Simulation summary

We ran PET-OMAD-S (machine-learned potential) on Sb4S3Te3 (C2/m, No. 12) (remark: without LO-TO splitting) and found that its highest-frequency Γ mode without LO–TO splitting is 238 cm^-1. We ran DFT (PBEsol) on Ba2RuNbO6 (P4/mmm) and found that its average DOS within approximately ±0.4 eV of the Fermi level is 0.329 states/eV per atom, its spin polarization around the Fermi energy is -16.41 % and its maximum atom-resolved spin moment is 0.762 Bohr magnetons. We ran hybrid DFT (HSE06) on PbGeO3 (R-3c, No. 167) and found that its calculated widest DOS gap near the Fermi level EF is 0.916 eV and its calculated energy separation between the highest filled and lowest empty states is 0.916 eV. Experiment gives PbGeO3 (phase not stated) an optical gap of 3.94 eV (powder, nanostructure, flower-like microstructures of nanorods 100-300 nm wide, optical absorption edge). We ran DFT (r2SCAN) on BaMn2Sb2 (I4/mmm, No. 139) (remark: not the ground state; doubtful: it includes the strain energy of another functional's geometry) and found that its formation enthalpy is -0.6 eV atom⁻¹. We ran DFT (PBEsol) on the (110) surface of InTiF4 (P-43m) (7.3 Å film) (remark: doubtful: the cells may differ in a second way, such as a distortion that only some of them made, so their differences needn't come from the stated change) and found that its electron affinity χ is 2.9 eV. We ran HSE03 on a (110)-oriented surface of ScInN2 (P4/mmm, No. 123) (film thickness 9.2 Å) and found that its calculated energy gap is 0.6 eV. We ran DFT (PBEsol) on La3Ti2AlO9 (P-3m1) (remark: doubtful: it includes the strain energy of another functional's geometry) and found that its formation enthalpy is -3.3 eV atom⁻¹. We ran DFT (PBEsol) on Y2Sc6AlInN10 (P1, No. 1) (remark: doubtful: it includes the strain energy of another functional's geometry) and found that its formation enthalpy is -1.7 eV atom⁻¹.